crystal; space group; system; functional; remark; result
tetragonal Cl2Cs2F4Pt; I4/mmm; -2% [001] uniaxial strain; WC; -; volume 20.8 Å³/atom
triclinic CdPSb3Si2Zn; P1; -; GGA-PBEsol; -; volume 25.9 Å³/atom
monoclinic CdPb2S2Se; C2/c; -; GGA-PBEsol; doubtful: it relaxed to a cell whose proportions differ from the given one's by over 8%; volume 24.6 Å³/atom
orthorhombic IrMoPtTa; Pmmm; -; HSE; doubtful: it includes the strain energy of another functional's geometry; energy of formation -0.62 eV/atom